Simulation summary

1. CeAgGe in P63mc, (11-20) surface, 9.0 Å film: PBEsol+D3(BJ) largest local magnetic moment (spin contribution) 0.870 μ_B
2. cubic magnesium orthosilicate (Mg2SiO4) in Fd-3m, tantalum substitutional on magnesium (Ta(Mg)), 1 out of 8: PBEsol (remark: doubtful: two programs disagree under PBEsol) largest local magnetic moment (spin contribution) 0.662 μ_B
3. CuN3C3H4Cl in P-1, neutral C interstitial, 24-atom cell: LDA (remark: doubtful: differences from other cells or methods may come from unequal k-meshes, smearings or other settings) largest local magnetic moment (spin contribution) 1.293 μ_B
4. NpO2 in Fm-3m, (110) surface, 9.4 Å film: PBEsol+U largest local magnetic moment (spin contribution) 3.101 μ_B
5. Cs2ReFBr5 in I4mm, (100) surface, 14.9 Å film: HISS (remark: not the ground state) largest local magnetic moment (spin contribution) 1.725 μ_B
6. monoclinic Li2Na2O4Ru in C2/m: PBEsol (remark: not the ground state) largest local magnetic moment (spin contribution) 1.180 μ_B
7. orthorhombic Ag2CoF7Sc in Imma: r²SCAN (remark: not the ground state) largest local magnetic moment (spin contribution) 2.656 μ_B
8. cotunnite-type MnF2 in Pnma: r²SCAN (remark: not the ground state) largest local magnetic moment (spin contribution) 4.477 μ_B [experimental value: MnF2 (rutile, P42/mnm): ordered moment = 5 μB (for Mn)]